First-principles data

Compound & Symmetry & System & Functional & Mean NN distance [angstrom] & Vertical distance between the film's topmost and bottommost nuclei [angstrom] & Minimum interatomic distance [angstrom] \\
\hline
CdAs$_{2}$(100) surface & P4$_{1}$2$_{1}$2 & 8.4 Å film & HSE & 2.473 & 7.969 & 2.261 \\